LaRb2F5 (Pnma) by PBE0 -> calculated band gap 9.32 eV
NbCrYO7 (R-3) by r²SCAN+rVV10 -> calculated band gap 2.88 eV
B46C13 (P1) by HSE06 -> calculated band gap 3.89 eV
Be4Li2SiP2 (I4/mmm) by HSE06 -> calculated band gap 0.80 eV
strontium zirconate (Imma) by r2SCAN -> calculated band gap 4.15 eV
ScCaCF (Pnma) by r2SCAN -> calculated band gap 1.24 eV
Ga3LuO6 (Aea2) by r2SCAN -> calculated band gap 3.55 eV
GeSeS2 (P2_12_12_1) by HSE06 -> calculated band gap 2.44 eV
MgMo2Se7 (P21) by r²SCAN+rVV10 -> calculated band gap 1.01 eV
Sn4AuCs5 (R-3) by r²SCANh -> calculated band gap 1.34 eV
SnZrSiO6 (P2/c) by r2SCAN -> calculated band gap 2.85 eV
YZnGaO4 (C2) by r2SCAN -> calculated band gap 2.65 eV